Relaxed structures from a DFT study of CH3Br adsorbed on Al-terminated D023-ZrAl3(110)

They can include metastable forms and reference structures, such as a clean host or a free molecule. Learned potentials proposed many of the starting structures, and made any amorphous part.

A slab (Al66BrCH3Zr18), relaxed in rev-vdW-DF2 with the first 48 atoms held:
89
Lattice="12.1265 0 0 -0.2084 12.1247 0 0 0 25" pbc="T T F"
Al 6.063 0 6
Al 0.993 1.01 6
Al 8.05 2.021 6
Al 2.979 3.031 6
Al 10.036 4.042 6
Al 4.966 5.052 6
Al -0.104 6.062 6
Al 6.952 7.073 6
Al 1.882 8.083 6
Al 8.938 9.094 6
Al 3.869 10.104 6
Al 10.925 11.114 6
Al 3.529 0.505 7.417
Zr 10.662 1.439 7.417
Zr 5.437 2.602 7.417
Al 0.444 3.537 7.417
Al 7.502 4.546 7.417
Zr 2.508 5.481 7.417
Zr 9.41 6.644 7.417
Al 4.416 7.579 7.417
Al 11.474 8.588 7.417
Zr 6.481 9.523 7.417
Zr 1.256 10.685 7.417
Al 8.389 11.62 7.417
Al 6.063 0 8.834
Al 0.993 1.01 8.834
Al 8.05 2.021 8.834
Al 2.979 3.031 8.834
Al 10.036 4.042 8.834
Al 4.966 5.052 8.834
Al -0.104 6.062 8.834
Al 6.952 7.073 8.834
Al 1.882 8.083 8.834
Al 8.938 9.094 8.834
Al 3.869 10.104 8.834
Al 10.925 11.114 8.834
Zr 3.451 0.581 10.25
Al 10.584 1.516 10.25
Al 5.515 2.525 10.25
Zr 0.522 3.46 10.25
Zr 7.423 4.623 10.25
Al 2.43 5.558 10.25
Al 9.488 6.567 10.25
Zr 4.495 7.502 10.25
Zr 11.396 8.665 10.25
Al 6.403 9.599 10.25
Al 1.334 10.608 10.25
Zr 8.467 11.543 10.25
Al 6.063 0.001 11.587
Al 8.048 2.025 11.587
Al 10.037 4.043 11.586
Al -0.103 6.062 11.585
Al 1.886 8.081 11.587
Al 3.869 10.104 11.585
Al 1.01 1.027 11.722
Al 2.966 3.017 11.723
Al 4.979 5.064 11.721
Al 6.938 7.058 11.72
Al 8.946 9.102 11.702
Al 10.92 11.109 11.706
Zr 10.653 1.454 13.045
Zr 5.444 2.594 13.049
Zr 2.501 5.487 13.048
Zr 1.27 10.675 13.049
Zr 9.416 6.639 13.052
Zr 6.476 9.529 13.052
Al 3.468 0.565 13.415
Al 0.507 3.475 13.412
Al 7.438 4.607 13.412
Al 4.479 7.516 13.411
Al 11.399 8.659 13.436
Al 8.46 11.55 13.437
Al 6.067 0 14.237
Al 8.048 2.022 14.235
Al 10.034 4.047 14.238
Al -0.102 6.063 14.229
Al 1.884 8.079 14.234
Al 3.876 10.101 14.237
Al 1.006 1.026 14.544
Al 2.968 3.018 14.545
Al 4.975 5.061 14.538
Al 6.939 7.06 14.532
Al 10.939 11.136 14.496
Al 8.921 9.086 14.558
H 11.507 8.718 16.971
H 10.606 7.154 17.108
Br 9.061 9.11 17.396
C 10.773 8.143 17.544
H 11.016 8.099 18.609

A slab (Al66BrCH3Zr18), relaxed in rev-vdW-DF2 with the first 48 atoms held:
89
Lattice="12.1265 0 0 -0.2084 12.1247 0 0 0 25" pbc="T T F"
Al 6.063 0 6
Al 0.993 1.01 6
Al 8.05 2.021 6
Al 2.979 3.031 6
Al 10.036 4.042 6
Al 4.966 5.052 6
Al -0.104 6.062 6
Al 6.952 7.073 6
Al 1.882 8.083 6
Al 8.938 9.094 6
Al 3.869 10.104 6
Al 10.925 11.114 6
Al 3.529 0.505 7.417
Zr 10.662 1.439 7.417
Zr 5.437 2.602 7.417
Al 0.444 3.537 7.417
Al 7.502 4.546 7.417
Zr 2.508 5.481 7.417
Zr 9.41 6.644 7.417
Al 4.416 7.579 7.417
Al 11.474 8.588 7.417
Zr 6.481 9.523 7.417
Zr 1.256 10.685 7.417
Al 8.389 11.62 7.417
Al 6.063 0 8.834
Al 0.993 1.01 8.834
Al 8.05 2.021 8.834
Al 2.979 3.031 8.834
Al 10.036 4.042 8.834
Al 4.966 5.052 8.834
Al -0.104 6.062 8.834
Al 6.952 7.073 8.834
Al 1.882 8.083 8.834
Al 8.938 9.094 8.834
Al 3.869 10.104 8.834
Al 10.925 11.114 8.834
Zr 3.451 0.581 10.25
Al 10.584 1.516 10.25
Al 5.515 2.525 10.25
Zr 0.522 3.46 10.25
Zr 7.423 4.623 10.25
Al 2.43 5.558 10.25
Al 9.488 6.567 10.25
Zr 4.495 7.502 10.25
Zr 11.396 8.665 10.25
Al 6.403 9.599 10.25
Al 1.334 10.608 10.25
Zr 8.467 11.543 10.25
Al 6.063 0.001 11.585
Al 8.047 2.025 11.587
Al 10.036 4.042 11.585
Al -0.103 6.062 11.587
Al 1.886 8.081 11.587
Al 3.87 10.105 11.586
Al 1.009 1.028 11.722
Al 2.966 3.018 11.723
Al 4.978 5.065 11.721
Al 6.938 7.058 11.721
Al 8.947 9.101 11.702
Al 10.919 11.109 11.706
Zr 10.652 1.454 13.049
Zr 5.443 2.595 13.048
Zr 2.5 5.488 13.049
Zr 1.271 10.676 13.045
Zr 9.416 6.638 13.052
Zr 6.476 9.529 13.052
Al 3.466 0.566 13.412
Al 0.505 3.477 13.416
Al 7.438 4.608 13.411
Al 4.479 7.517 13.412
Al 11.403 8.657 13.437
Al 8.461 11.546 13.436
Al 6.064 0.002 14.229
Al 8.046 2.022 14.234
Al 10.033 4.049 14.237
Al -0.104 6.066 14.237
Al 1.883 8.081 14.235
Al 3.874 10.103 14.238
Al 1.008 1.024 14.544
Al 2.967 3.02 14.545
Al 4.974 5.062 14.538
Al 6.94 7.059 14.532
Al 10.946 11.128 14.495
Al 8.931 9.076 14.558
H 8.541 11.662 16.98
H 6.985 10.744 17.096
Br 8.953 9.217 17.395
C 7.968 10.918 17.543
H 7.91 11.155 18.608

A slab (Al66BrCH3Zr18), relaxed in rev-vdW-DF2 with the first 48 atoms held:
89
Lattice="12.1265 0 0 -0.2084 12.1247 0 0 0 25" pbc="T T F"
Al 6.063 0 6
Al 0.993 1.01 6
Al 8.05 2.021 6
Al 2.979 3.031 6
Al 10.036 4.042 6
Al 4.966 5.052 6
Al -0.104 6.062 6
Al 6.952 7.073 6
Al 1.882 8.083 6
Al 8.938 9.094 6
Al 3.869 10.104 6
Al 10.925 11.114 6
Al 3.529 0.505 7.417
Zr 10.662 1.439 7.417
Zr 5.437 2.602 7.417
Al 0.444 3.537 7.417
Al 7.502 4.546 7.417
Zr 2.508 5.481 7.417
Zr 9.41 6.644 7.417
Al 4.416 7.579 7.417
Al 11.474 8.588 7.417
Zr 6.481 9.523 7.417
Zr 1.256 10.685 7.417
Al 8.389 11.62 7.417
Al 6.063 0 8.834
Al 0.993 1.01 8.834
Al 8.05 2.021 8.834
Al 2.979 3.031 8.834
Al 10.036 4.042 8.834
Al 4.966 5.052 8.834
Al -0.104 6.062 8.834
Al 6.952 7.073 8.834
Al 1.882 8.083 8.834
Al 8.938 9.094 8.834
Al 3.869 10.104 8.834
Al 10.925 11.114 8.834
Zr 3.451 0.581 10.25
Al 10.584 1.516 10.25
Al 5.515 2.525 10.25
Zr 0.522 3.46 10.25
Zr 7.423 4.623 10.25
Al 2.43 5.558 10.25
Al 9.488 6.567 10.25
Zr 4.495 7.502 10.25
Zr 11.396 8.665 10.25
Al 6.403 9.599 10.25
Al 1.334 10.608 10.25
Zr 8.467 11.543 10.25
Al 8.05 2.02 11.587
Al 10.038 4.043 11.576
Al -0.103 6.063 11.586
Al 1.882 8.083 11.586
Al 3.868 10.103 11.586
Al 5.854 12.123 11.578
Al 1.006 1.024 11.72
Al 2.968 3.018 11.72
Al 4.981 5.064 11.723
Al 6.939 7.06 11.723
Al 8.952 9.108 11.723
Al 10.909 11.102 11.723
Zr 10.653 1.453 13.048
Zr 5.447 2.589 13.049
Zr 9.418 6.64 13.049
Zr 6.473 9.529 13.049
Zr 1.262 10.677 13.048
Zr 2.503 5.488 13.05
Al 3.46 0.566 13.413
Al 0.513 3.475 13.413
Al 7.444 4.599 13.421
Al 4.482 7.513 13.421
Al 11.41 8.652 13.418
Al 8.444 11.572 13.419
Al 10.048 4.052 14.212
Al -0.101 6.066 14.236
Al 1.883 8.083 14.236
Al 3.866 10.1 14.235
Al 5.84 12.119 14.22
Al 8.053 2.023 14.284
Al 0.998 1.018 14.544
Al 2.976 3.02 14.545
Al 4.981 5.054 14.547
Al 6.945 7.061 14.547
Al 8.947 9.109 14.549
Al 10.913 11.108 14.546
H 10.424 1.795 16.757
Br 7.944 1.944 17.091
C 9.833 1.931 17.671
H 10.027 2.894 18.15
H 9.944 1.092 18.362

A slab (Al66BrCH3Zr18), relaxed in rev-vdW-DF2 with the first 48 atoms held:
89
Lattice="12.1265 0 0 -0.2084 12.1247 0 0 0 25" pbc="T T F"
Al 6.063 0 6
Al 0.993 1.01 6
Al 8.05 2.021 6
Al 2.979 3.031 6
Al 10.036 4.042 6
Al 4.966 5.052 6
Al -0.104 6.062 6
Al 6.952 7.073 6
Al 1.882 8.083 6
Al 8.938 9.094 6
Al 3.869 10.104 6
Al 10.925 11.114 6
Al 3.529 0.505 7.417
Zr 10.662 1.439 7.417
Zr 5.437 2.602 7.417
Al 0.444 3.537 7.417
Al 7.502 4.546 7.417
Zr 2.508 5.481 7.417
Zr 9.41 6.644 7.417
Al 4.416 7.579 7.417
Al 11.474 8.588 7.417
Zr 6.481 9.523 7.417
Zr 1.256 10.685 7.417
Al 8.389 11.62 7.417
Al 6.063 0 8.834
Al 0.993 1.01 8.834
Al 8.05 2.021 8.834
Al 2.979 3.031 8.834
Al 10.036 4.042 8.834
Al 4.966 5.052 8.834
Al -0.104 6.062 8.834
Al 6.952 7.073 8.834
Al 1.882 8.083 8.834
Al 8.938 9.094 8.834
Al 3.869 10.104 8.834
Al 10.925 11.114 8.834
Zr 3.451 0.581 10.25
Al 10.584 1.516 10.25
Al 5.515 2.525 10.25
Zr 0.522 3.46 10.25
Zr 7.423 4.623 10.25
Al 2.43 5.558 10.25
Al 9.488 6.567 10.25
Zr 4.495 7.502 10.25
Zr 11.396 8.665 10.25
Al 6.403 9.599 10.25
Al 1.334 10.608 10.25
Zr 8.467 11.543 10.25
Al 6.059 0.002 11.587
Al 8.049 2.021 11.584
Al 10.035 4.04 11.586
Al -0.102 6.058 11.587
Al 1.883 8.082 11.587
Al 3.868 10.103 11.585
Al 1.008 1.025 11.72
Al 2.967 3.019 11.721
Al 4.979 5.066 11.723
Al 6.935 7.057 11.722
Al 8.944 9.099 11.706
Al 10.917 11.106 11.702
Zr 5.445 2.596 13.048
Zr 2.501 5.49 13.049
Zr 9.419 6.629 13.045
Zr 6.467 9.533 13.049
Zr 10.656 1.444 13.052
Zr 1.262 10.679 13.051
Al 3.466 0.567 13.411
Al 0.507 3.476 13.412
Al 7.439 4.608 13.412
Al 4.478 7.518 13.415
Al 11.404 8.658 13.438
Al 8.464 11.549 13.437
Al 6.062 0.004 14.234
Al 8.047 2.02 14.228
Al 10.037 4.036 14.238
Al -0.102 6.061 14.235
Al 1.879 8.083 14.237
Al 3.861 10.107 14.237
Al 1.006 1.023 14.532
Al 2.97 3.023 14.538
Al 4.977 5.065 14.545
Al 6.939 7.058 14.544
Al 8.925 9.073 14.497
Al 10.943 11.122 14.558
H 8.36 11.53 17.001
H 9.498 0.958 17.071
Br 10.806 11.111 17.397
C 9.114 12.111 17.543
H 9.098 0.07 18.609

A slab (Al66BrCH3Zr18), relaxed in rev-vdW-DF2 with the first 48 atoms held:
89
Lattice="12.1265 0 0 -0.2084 12.1247 0 0 0 25" pbc="T T F"
Al 6.063 0 6
Al 0.993 1.01 6
Al 8.05 2.021 6
Al 2.979 3.031 6
Al 10.036 4.042 6
Al 4.966 5.052 6
Al -0.104 6.062 6
Al 6.952 7.073 6
Al 1.882 8.083 6
Al 8.938 9.094 6
Al 3.869 10.104 6
Al 10.925 11.114 6
Al 3.529 0.505 7.417
Zr 10.662 1.439 7.417
Zr 5.437 2.602 7.417
Al 0.444 3.537 7.417
Al 7.502 4.546 7.417
Zr 2.508 5.481 7.417
Zr 9.41 6.644 7.417
Al 4.416 7.579 7.417
Al 11.474 8.588 7.417
Zr 6.481 9.523 7.417
Zr 1.256 10.685 7.417
Al 8.389 11.62 7.417
Al 6.063 0 8.834
Al 0.993 1.01 8.834
Al 8.05 2.021 8.834
Al 2.979 3.031 8.834
Al 10.036 4.042 8.834
Al 4.966 5.052 8.834
Al -0.104 6.062 8.834
Al 6.952 7.073 8.834
Al 1.882 8.083 8.834
Al 8.938 9.094 8.834
Al 3.869 10.104 8.834
Al 10.925 11.114 8.834
Zr 3.451 0.581 10.25
Al 10.584 1.516 10.25
Al 5.515 2.525 10.25
Zr 0.522 3.46 10.25
Zr 7.423 4.623 10.25
Al 2.43 5.558 10.25
Al 9.488 6.567 10.25
Zr 4.495 7.502 10.25
Zr 11.396 8.665 10.25
Al 6.403 9.599 10.25
Al 1.334 10.608 10.25
Zr 8.467 11.543 10.25
Al 6.063 -0.001 11.586
Al 8.049 2.019 11.576
Al 10.037 4.042 11.587
Al -0.103 6.063 11.578
Al 1.883 8.084 11.586
Al 3.869 10.104 11.586
Al 1.005 1.026 11.723
Al 2.965 3.018 11.723
Al 4.979 5.065 11.723
Al 6.941 7.057 11.723
Al 8.952 9.105 11.72
Al 10.912 11.102 11.72
Zr 10.648 1.448 13.048
Zr 5.441 2.594 13.049
Zr 2.502 5.489 13.05
Zr 9.423 6.634 13.049
Zr 1.264 10.679 13.048
Zr 6.474 9.527 13.05
Al 3.463 0.567 13.418
Al 0.493 3.483 13.418
Al 7.448 4.602 13.422
Al 4.483 7.514 13.421
Al 11.412 8.655 13.413
Al 8.453 11.552 13.413
Al 8.039 2.009 14.211
Al -0.099 6.077 14.22
Al 1.886 8.086 14.235
Al 3.869 10.103 14.236
Al 5.851 12.121 14.236
Al 10.034 4.038 14.284
Al 0.999 1.022 14.546
Al 2.964 3.022 14.549
Al 4.977 5.059 14.547
Al 6.95 7.058 14.547
Al 8.949 9.098 14.546
Al 10.917 11.109 14.544
H 10.302 1.666 16.753
Br 10.115 4.143 17.093
C 10.144 2.252 17.667
H 9.176 2.043 18.13
H 10.973 2.15 18.371
